Computed values

With r2SCAN+rVV10, we obtain for a surface W atom (bonded to 10 W, and to Si of the adsorbate; 0.1 Å above the adsorbate-free surface's top heavy atom; one of 3 alike) beside reacted SiCl2 (split into ClSi (on W) and Cl (on W)) on uncovered (110) face of tungsten (surface concentration Γ = 0.88 nm⁻²) (remark: other products may be lower) a min. W-W bond distance of 2.72 Å, a longest W–W bond length of 3.20 Å and a substrate–adsorbate bond distance d(W–Si) of 2.86 Å.